DFT results

Compound & System & Theory & Remark & Mo 3d5/2 binding energy (referenced to the Fermi level, calibrated to one measured line) [eV] & Binding energy offset of the molybdenum 3d5/2 photoemission peak from the substrate's own peak [eV] \\
\hline
Mo(110)-(2×1) with 0.5 ML of O in threefold hollow sites & surface Mo atom (bonded to 2 O and 10 Mo, and to Cl of the adsorbate; 1.1 Å below the adsorbate-free surface's top heavy atom; one of 2 alike) beside intact adsorbed MoCl5, coverage 0.89 per nm² & PBEsol ΔSCF on r²SCAN+rVV10 geometries & its lab check passed, but had no case like this; partly dissociated, with a bond stretched by over 18%; at best metastable, as a reacted form is lower & 228.28 & 0.39 \\